Q: What does DFT-PBEsol give for GaAl7As4Sb4 in Cm (+1.5% biaxial strain in the (100) plane)?
A: The computed min. direct gap is 0.351 eV.

Experiment gives InP (F-43m) a band gap of 1.35 eV (sphalerite, at Γ).
Q: What does DFT-HSE06 give for indium phosphide (InP)?
A: The computed min. direct gap is 1.248 eV.

Task: estimate the DFT-HSE06 result for TiSnS4 in P-3m1 (+2.4% biaxial strain in the (0001) plane) (remark: doubtful: the step to a band edge, which was taken from another method's bands, may not hold here).
Answer: computed min. direct gap 1.139 eV

Q: What does HSE06@PBE give for SnSiO$_{4}$ in I-4 (biaxially strained by -0.5% in the (110) plane)?
A: The computed min. direct gap is 5.364 eV.

Q: What does DFT-HSE06 give for matlockite-type calcium hydride bromide (biaxially strained by -1% in the (001) plane)?
A: The computed min. direct gap is 5.140 eV.

Task: estimate the GW (G0W0@PBE) result for Al$_{2}$PAs in P3m1 (biaxially strained by +3% in the (0001) plane).
Answer: computed min. direct gap 2.051 eV

Q: What does DFT-PBEsol give for rubidium tellurite (Rb$_{2}$TeO$_{3}$) in C2/m (biaxially strained by -1% in the (010) plane)?
A: The computed min. direct gap is 3.639 eV.

Task: estimate the PBE0@PBE result for GeBrI in P3m1.
Answer: computed min. direct gap 3.519 eV